According to r2SCAN ΔSCF on r2SCAN+rVV10 geometries, a surface Hf atom (bonded to 6 O, and to Cl of the adsorbate; 1.2 Å below the adsorbate-free surface's top heavy atom; one of 2 alike) beside reacted BCl3 (split into BCl2 (on Hf and O) and Cl (on Hf)) on clean monoclinic HfO2(001) surface (coverage 0.95 × 10¹⁴ cm⁻²) (remark: its lab check passed, but had no case like this; the surface is metastable, as it has a lower form; its calibration, in a metal, may not carry over; other products may be lower; less sure for a transition metal in a compound) has a core-level Hf 4f7/2 binding energy (from the vacuum level of the adsorbate-free surface, calibrated to one measured line) of 22.21 eV.